DFT results

Formula & Symmetry & Theory & Ratio of absorption cross-section to particle volume for a small sphere suspended in water at wavelengths of 400 to 700 nm [μm²/μm³] & Ratio of absorption cross-section to particle volume for a small sphere suspended in water at wavelengths of 700 to 1350 nm [μm²/μm³] \\
\hline
Ag2Ga6Al & #146 & r2SCAN meta-GGA & 5.2 & 1.5 \\
YRuPd2B & P4/mmm & r2SCAN meta-GGA & 13 & 3.9 \\
MgIrGa & I212121 & r2SCAN meta-GGA & 19 & 5.9 \\
HoAuAl & #62 & r2SCAN meta-GGA & 21 & 5.7 \\
SrNi3Sn2 & #194 & r2SCAN meta-GGA & 26 & 7.1 \\
kappa-phase Zr9Mo4Co & - & r2SCAN meta-GGA & 12 & 3.6 \\
CaRhIn4 & Cmcm & r2SCAN meta-GGA & 18 & 4.4 \\
RbGa7 & #166 & r2SCAN meta-GGA & 7.7 & 2.1 \\